DFT results

1. SiH3(NC4H8)(g) dissociating to SiH3(g) and NC4H8(g), ligand: pyrrolidino: B2GP-PLYP-D3(BJ)//ωB97X-D3(BJ) (remark: not checked against measurements) bond dissociation energy D_0 3.77 eV
2. surface reaction Ti(NH)F2_ads → Ti(NH)F_ads + F_ads on TiN(100), N/Ti termination: r2SCAN+rVV10//rev-vdW-DF2 (remark: this method puts whole depositions too far uphill) reaction energy with each species adsorbed separately 0.77 eV
3. InAs (F-43m) with Be on 1.56% of the In sites (2.8×10²⁰ cm⁻³), periodic array of neutral dopants, at the undoped r2SCAN+rVV10 lattice, no spin-orbit coupling: TASK on r2SCAN geometries (remark: not checked against measurements) ΔE_V on doping (host-core aligned) 0.019 eV, Bloch spectral weight of the VB edge 99 %, atom-projected weight of Be at the valence band edge E_V 0.2 %, shift of the conduction band minimum on doping, referenced to the host atomic cores 0.034 eV, Bloch spectral weight of the CB edge 100 %, atom-projected weight of Be at the conduction band edge E_C 0.5 %
4. calcium fluoride (No. 225), F-site As (AsF): r2SCAN with HSE06 band edges (remark: an unsure finite-size correction; the host's gap may be too narrow) (+4/+3) thermodynamic transition level above the valence band edge 3.29 eV, (+4/+3) thermodynamic transition level below the conduction band edge 6.15 eV, (+3/+2) thermodynamic transition level above the valence band edge 3.71 eV, (+3/+2) thermodynamic transition level below the conduction band edge 5.74 eV
5. a-SiOC (9 at.% C, H-free, Si42C10O64 supercell), reaction Si-O + HF → Si-F + H-O of one molecule with one Si-O bond, for one representative 1.6 Å Si–O bond, attacked Si coordinated by 3 O and 1 C, leaving O by 2 Si, Si–O–Si angle 131°: PBE0-D3(BJ) on r2SCAN+rVV10 geometries (remark: not checked against measurements; the glass is a bond-switching model) encounter complex energy relative to the infinitely separated molecule and glass -0.36 eV
6. EtOH adsorbed on chlorinated monoclinic HfO2(-111), with 2.3 terminal Cl and 6.9 bridging Cl per nm², non-dissociative adsorption, θ = 0.76 nm⁻²: r2SCAN+rVV10 (remark: not checked against measurements) E_ads (negative for stable adsorption) -0.61 eV
7. SiMe3(NMe2) adsorbed on hydroxylated rutile SnO2(110), with 4.7 terminal OH and 4.7 bridging OH per nm², non-dissociative adsorption, θ = 0.78 nm⁻²: r2SCAN+rVV10 in VASP (remark: not checked against measurements; depends on the slab's thickness) E_ads (negative for stable adsorption) -0.80 eV
8. amorphous In-Ga-Zn oxide (In:Ga:Zn = 4:2:3), In atom (bonded to 5 O; to 6 O without the defect; 2.52 Å from the defect) at an O vacancy (charge +2; the missing O was bonded to 1 In, 1 Ga and 1 Zn; nearest metals Zn at 2.0 Å, Ga at 2.5 Å, In at 2.5 Å, Zn at 3.2 Å and Ga at 3.6 Å): r2SCAN (remark: such values missed their lab check, which had only other elements; a learned potential made the glass) nuclear quadrupole interaction constant C_Q(¹¹⁵In) 200 MHz, asymmetry parameter of the nuclear quadrupole interaction 0.57
9. K interstitial in a-LaAlO3, in charge state +1, mean value across supercells: RPA on r2SCAN's orbitals (remark: not checked against measurements; a learned potential made the glass; from 1 of 2 cells) barrier change versus r2SCAN for 10 Å migration from the most stable site 0.08 eV
10. RhSi (Pnma), O trapped at a vacancy of Rh: r2SCAN (remark: not checked against measurements) log10 of the vacancy concentration per host atom required to trap 50% of the O at 100 °C -39.8, log10 of the vacancy concentration per host atom required to trap 50% of the O at 400 °C -22.1, log10 of the vacancy concentration per host atom required to trap 50% of the O at 800 °C -13.9
11. Si2N2O (Cmc21), Fe on Si's site, charge 0, spin 2, about C1 symmetry, nucleus: O with 1 Si at 1.62 Å and 1 Fe at 1.77 Å, 1.77 Å from the atom with the most spin: HSE06 isotropic ¹⁷O HFCC -12.2 MHz, ¹⁷O anisotropic hfi parameter (A∥ − a)/2 3.40 MHz, ¹⁷O quadrupole coupling constant -4.28 MHz, nuclear quadrupole coupling asymmetry η 0.07, integrated spin magnetization in the atom's Voronoi volume 0.138 electrons, spin-up minus spin-down s occupation in the atom's PAW sphere 0.006 electrons
12. monoclinic (P21/c) Hf0.5Zr0.5O2 with B on 6.25% of the cation sites and compensating vacancies on 1.56% of the O sites, stress-free, one quasi-random Hf15Zr15B2O63 cell: r2SCAN+rVV10 (remark: not checked against measurements) mean optical dielectric constant 4.57
13. short-circuited NbN(111)/Ga0.67Sc0.33N(0001)/NbN(111) capacitor with a wurtzite film and Nb-terminated electrodes, 8 cation layers, ordered alloy whose minority cations form zigzag chains, rocksalt NbN pseudomorphic to the film, single ferroelectric domain, abrupt junctions: RPBE on r2SCAN+rVV10 geometries (remark: the same calculation in HSE06 missed its lab check; the electrode is strained by up to 6.2%) Φ_n (P pointing away from the interface) 1.08 eV, n-type Schottky barrier with polarisation pointing towards the interface 0.91 eV, hole Schottky barrier height with polarization pointing away from the interface 2.12 eV, p-type SBH (polarization into the interface) 2.28 eV
14. pristine molybdenum (110) substrate, surface Mo atom (bonded to H and 10 Mo, and to C and Ru of the adsorbate; 0.1 Å above the adsorbate-free surface's top heavy atom) beside intact adsorbed (2,4-dimethylpentadienyl)(ethylcyclopentadienyl)ruthenium, surface coverage 0.89 nm⁻²: r2SCAN ΔSCF on r2SCAN+rVV10 geometries (remark: its lab check passed, but had no case like this; partly dissociated, with a bond stretched by over 18%) Mo 3d5/2 core-electron binding energy (CEBE) from E_F on a scale anchored to one measured line 227.74 eV, Mo 3d5/2 core-level shift with respect to the substrate line -0.15 eV, initial-state term of ΔE_B(Mo 3d5/2) relative to the substrate line -0.03 eV, Mo 3d5/2 core-level shift from the substrate line (final-state part only) -0.12 eV
15. fourth intermediate in the aqueous cleavage of the Si-N bond of Si(OSiH3)(NH2)2-NHSiH3 (a cluster model of silicon oxynitride) by water (helped by H3PO4), 3 further explicit waters, etchant at 1 mol/L, associative path; at this point: adduct: B3LYP-D4/C-PCM distance between the central Si and the leaving N 1.812 angstrom
16. interstitial H in amorphous In-Zn oxide (In:Zn = 1:1), 162-atom sample no. 1: r2SCAN + transition-state theory (remark: a learned potential made the glass; not checked against measurements) proton diffusivity relative to that of the deuteron at 100 °C 1.7, proton diffusivity relative to that of the deuteron at 200 °C 1.6, proton diffusivity relative to that of the deuteron at 300 °C 1.6, proton diffusivity relative to that of the deuteron at 400 °C 1.5
17. amorphous InGaZnO4 (cooled at 270 K/ps), O atom (neighbours Ga at 1.83 Å (which has 4 O), In at 2.20 Å (5 O), In at 2.26 Å (7 O), In at 2.41 Å (5 O); 3.68 Å from the defect) at an O vacancy holding one H (charge 0; as H on metal; the missing O was bonded to 1 In, 1 Ga and 2 Zn; nearest metals Zn at 1.7 Å, In at 2.1 Å, Ga at 2.3 Å, Zn at 2.4 Å and In at 3.4 Å): LAK on r2SCAN geometries (remark: not checked against measurements; a learned potential made the glass; it may ionize in a larger cell; this form is never the stable one in HSE06) isotropic component of the ¹⁷O hyperfine tensor -64.8 MHz, principal ¹⁷O hyperfine coupling constant of smallest magnitude -55.3 MHz, principal ¹⁷O HFCC (middle in magnitude) -55.6 MHz, largest-magnitude ¹⁷O A-tensor principal component -83.4 MHz
18. HfSiO4 (I41/amd), P on Si's site, in its lowest form at each charge: HSE06 (remark: not checked against measurements) V_rel (q = +1, E_F = VBM) -1.7 Å³, relaxation volume for q = +1, E_F at the CBM 2.3 Å³, linear strain dependence of the formation energy under in-plane biaxial tension on (001), defect charge +1, Fermi level pinned at the valence band edge -4 meV/%, strain sensitivity of the charged-state formation energy at the VBM, q = +1, uniaxial tensile stress along [100], signed per unit tensile strain -2 meV/%
19. bare β-Si3N4(0001), reaction GaMe3 → GaMe2* + Me* (dissociative adsorption), 1.50 nm² supercell: rev-vdW-DF2//r2SCAN+rVV10 (remark: not checked against measurements) reaction energy relative to the separated reactants -3.72 eV
20. Si-Ge bond oxidation in SiGe (modeled as a SiH2(OH)-Ge(SiH3)3 cluster) by peracetic acid (PAA) in aqueous solution, microsolvated by 3 additional H2O, c(etchant) = 1 mol/L, oxidation in multiple steps: ωB97M-V/SMD//B3LYP-D4 (remark: this method missed its lab check; ωB97M-V's barriers for Ge and SiGe are far above those from measured etch rates) activation free energy at 25 °C (largest rise from the reactants or any earlier minimum) 75.6 kJ/mol, per-bond log10 TST rate (rate in s⁻¹) for 1 M etchant at T = 25 °C -0.4, base-10 logarithm of the second-order rate constant per bond in L/(mol·s) from the Eyring equation at 25 °C and infinite dilution -0.4
21. the gas-phase abstraction AlH(CH3)2 + O → Al(CH3)2 + OH: PW6B95-D3(BJ)//ωB97X-D3(BJ) enthalpy change from reactants to products at 298 K -75.9 kJ/mol
22. diplatinum silicide (No. 139), 0.2 at% Si above stoichiometry: RPBE + dilute-defect thermodynamics (remark: the same calculation in r2SCAN missed its lab check on diffusion in compounds) Q_eff (Pt vacancy, ∥ c, 300 °C), formation plus migration 1.79 eV, Q_eff (Pt interstitial, ∥ c, 300 °C), formation plus migration 4.20 eV
23. wurtzite Al0.86Sc0.14N(0001) thin-film capacitor with its top and bottom Cu(111) electrodes shorted together, 8 cation planes thick, ordered alloy with zigzag chains of the rarer cation, fcc Cu strained to fit the film, abrupt single-domain model, at the interface that the polarization points toward: r2SCAN+rVV10 (remark: not checked against measurements) interfacial separation (outermost film cations to first electrode plane) 2.39 angstrom, buckling of the first electrode layer 0.46 angstrom, net Bader charge on the half of the electrode adjacent to the interface -5.03 e/nm², mean N Bader charge (outermost N sites of the film) -2.32 e, maximum vertical offset Δz of the film's N from its outermost cations (positive toward the electrode) -0.53 angstrom
24. aqueous conversion of [Cu(C2H3N)(H2O)5]²⁺ (octahedral, doublet, ligand bound by 1 N) to [Cu(C2H3N)(H2O)4]²⁺ (square pyramidal, doublet, ligand bound by 1 N), balanced by liquid water; ligand, in any protonation state: acetonitrile: PBE0-D3(BJ)/SMD//B3LYP-D4 with no outer waters (remark: not checked against measurements) change in standard Gibbs free energy at 25 °C 2.9 kJ/mol
25. gaseous SiHFClI, name: chlorofluoroiodosilane: B2GP-PLYP-D3(BJ)//ωB97X-D3(BJ) ionization energy without geometry relaxation 10.20 eV, first adiabatic ionization energy 9.82 eV
26. acetic acid adsorbed on Si0.5Ge0.5(100), with OH on each dimer's Si and H on its Ge, on alternate sides of the row, non-dissociative adsorption, θ = 0.82 nm⁻²: HSE06-D3//r2SCAN+rVV10 (remark: not checked against measurements; one random arrangement of the alloy; at best metastable, as a reacted form is lower in r2SCAN+rVV10) E_ads (negative for stable adsorption) -0.89 eV
27. gas-phase reaction Ga(nacnac) → Ga + nacnac, nacnac: N,N'-dimethyl-2,4-pentanediiminato: a collision-limit estimate on PBE0-D3(BJ) (remark: not checked against measurements) upper-limit estimate of log10(k_∞ / s⁻¹) at T = 200 °C -24.2, upper-limit estimate of log10(k_∞ / s⁻¹) at T = 300 °C -16.8, upper-limit estimate of log10(k_∞ / s⁻¹) at T = 400 °C -11.6
28. NiTiGe (No. 62), r²SCAN meta-GGA geometry, axes labelled c, a, b from longest to shortest: r2SCAN average Fermi velocity 2.28 ×10⁵ m/s
29. Si(100) slab with F surface coverage of 1.7 atoms per square nanometre, built from the bare p(2×2) surface with buckled dimers, 1.18 nm² surface cell: r2SCAN+rVV10 broken backbonds per supercell 0.0
30. In-Ga-Zn oxide (amorphous, 1:3:2 metal atomic ratio), O atom (bonded to 2 Ga and 1 Zn at 1.85 to 1.98 Å) (the higher in coupling of 2 such), melt-quench model no. 1, without defects: r2SCAN with semicore states (remark: such values missed their lab check; a learned potential made the glass) ¹⁷O quadrupole coupling C_Q (eQV_zz/h) 4.92 MHz
31. the aqueous equilibrium [Ru(H2O)6]²⁺ ⇌ [Ru(OH)(H2O)5]⁺ + H⁺: ωB97M-V/SMD//B3LYP-D4 with 12 explicit outer waters (remark: this method missed its lab check; the method's mean absolute error on like measurements is 1.6 log units; a structure keeps a stray imaginary mode) ionisation constant pKa at 25 °C 8.5, ΔG°_rxn(25 °C) 48.7 kJ/mol
32. CH3 on a clean germanium (100) surface, p(2×2) reconstruction with asymmetric (buckled) dimers, non-dissociative adsorption, θ = 0.78 nm⁻²: rev-vdW-DF2//r2SCAN+rVV10 (remark: the same calculation in r2SCAN+rVV10 missed its lab check) E_ads (negative for stable adsorption) -2.28 eV